Calculated properties

Crystal; Symmetry; Case; Functional; Theoretical bandgap energy [eV]
ordered Al0.5Ga0.5N; P3m1, No. 156; 3/3 superlattice; hybrid DFT (HSE06); 3.81
CsNaZn2P2; P4mm, No. 99; -; DFT (LDA); 0.34
BaMgCoGa2; P4/mmm, No. 123; -; hybrid DFT (HSE06); 0.00
Sr2CuBi; Fm-3m; -; hybrid DFT (HSE06); 0.25